Simulation summary

Task: estimate the r2SCAN result for Be2ZnS3 [Cc].
Answer: volume 16.0 Å³ per atom

Task: estimate the WC result for Sr6CSeCl6 [P4/mmm] (remark: without LO-TO splitting).
Answer: highest zone-center phonon frequency 452 cm⁻¹

Task: estimate the HSE06 result for Be4CdTe5 [P3m1].
Answer: lattice constant a 4.074 Å, lattice constant c 34.24 Å, density 5.306 g/cm³ and mean distance to the nearest neighbour 2.473 Å

Q: What does PBEsol give for Ga3ZnNi4La2 [P-4m2] (uniaxial strain ε = -2.4% along [110]) (remark: doubtful)?
A: The energy relative to the unstrained cell is 0.095 meV/atom.

Q: What does PET-OMat-S (machine-learned potential) give for C10H6Se2 [P-1] (remark: doubtful: it includes the strain energy of another functional's geometry)?
A: The formation energy is 0.07 eV per atom.

Q: What does HSE06 give for americium disulfide (AmS2) [P21/m] (remark: not the ground state)?
A: The net magnetic moment is 0.00 μB per atom.

Q: What does PBEsol+SOC give for Fe6MgAs4 [P-6m2]?
A: The net magnetic moment is 0.24 μB per atom.

Q: What does HSEsol give for WK3O4F [P-43m]?
A: The computed smallest direct gap is 6.272 eV.